First-principles data

[GGA-PBEsol] RuCoNi2 (Imm2), +1.5% uniaxial strain along [001]: net spin moment = 0.80 μ_B/atom
[MS-B86bl] C40 Si₂V (#180): N(E) within ~0.2 eV of EF = 0.560 states/eV per atom
[GGA-PBEsol] La2NiCdO6 (R3), R3 order with 43% unlike pairs: average electron effective mass = 1.39 m_e
[LDA] trigonal Mo₂SSe₅Ti (#156) (remark: doubtful: it includes the strain energy of another functional's geometry): E_f = -0.73 eV/atom
[PBEsol+DMFT] orthorhombic Cu₅NiPd₃ (#44): long-time d-shell moment in the paramagnet (maximum over sites) = 0.541 μB, largest instantaneous d-shell moment m_inst = 1.015 μB, quasiparticle mass renormalization = 1.810
[HSE12s] tetragonal Al₆CaPd (#123): calculated band-gap energy = 0.00 eV
[HSE06+D3] ZnGa2S4 (P-3m1), at 4 GPa: ΔV/V0 = -8.712 %
[GGA-PBEsol] Yb2PdPtSb2 (P-4m2): E_f = -0.94 eV/atom
[r²SCAN] La2CoAg (R3m): ρ = 6.847 g/cm^3, nearest-neighbor distance averaged over all atoms = 2.902 Å, unit cell dimension a = 4.058 Å, c lattice constant = 22.68 Å, closest interatomic contact involving silver = 3.240 Å
[HSE] orthorhombic GaNb₆Ti (#38): calculated band-gap energy = 0.00 eV
[PBE0] orthorhombic BGaN₂ (#39): calculated band-gap energy = 4.69 eV
[LDA] Na2ZnSnSe4 (Fmm2) (remark: doubtful: it includes the strain energy of another functional's geometry): energy relative to the I4̄2m ordering with 100% unlike pairs = 16.33 meV per atom
[PET-OMat-S (machine-learned potential)] tetragonal Mo₃Pt₂W₃ (#115): elastic tensor component C44 = 157.9 GPa, Poisson's ratio from the Hill-averaged bulk and shear moduli = 0.338, longitudinal wave velocity of the polycrystalline aggregate = 4.881 km/s, aggregate shear-wave velocity VS = 2.412 km/s, Debye temperature ΘD from the average sound velocity = 321.8 K
[PET-MAD-S 1.6 (machine-learned potential)] monoclinic CoMo₂Ru₄W (#12): cell volume per atom = 14.0 Å3/atom
[HSE] rhombohedral F₃H₆O₃V (#160), at 6 GPa: largest atomic spin magnetic moment = 1.524 μB
[vdW-DF2] rhombohedral As₂Ga₄NSb (#160) (remark: doubtful: it includes the strain energy of another functional's geometry): E_f = 0.04 eV/atom